Q: What does BEEF-vdW give for a BrCuINa(11-20) slab (P3m1) (8.7-Å-thick slab) (remark: doubtful: it includes the strain energy of another functional's geometry)?
A: The γ_surf is 0.14 J m-2.

Q: What does HSE06 give for a SiTaV(100) slab (P4/nmm) (15.8-Å-thick slab) (remark: doubtful: it includes the strain energy of another functional's geometry)?
A: The γ_surf is 3.10 J m-2.